Calculated properties

Task: estimate the HSE06 on r2SCAN geometries result for an O atom (neighbours Ga at 1.83 Å (which has 4 O), Zn at 1.97 Å (3 O), In at 2.13 Å (5 O); 3.14 Å from the defect) at an O vacancy (charge +1; the missing O was bonded to 1 In, 1 Ga and 1 Zn; nearest metals Ga at 1.5 Å, Zn at 2.0 Å, In at 2.4 Å, Zn at 3.0 Å and In at 3.6 Å) in a-InGaZnO4 (low density, 5.24 g/cc) (remark: not checked against measurements; a learned potential made the glass; this form is never the stable one in HSE06).
Answer: ¹⁷O isotropic hfcc -57.5 MHz, smallest-magnitude principal value of the ¹⁷O hyperfine tensor -45.1 MHz, intermediate-magnitude principal component of the oxygen-17 hyperfine interaction -45.4 MHz and largest-magnitude principal value of the ¹⁷O hyperfine tensor -82.2 MHz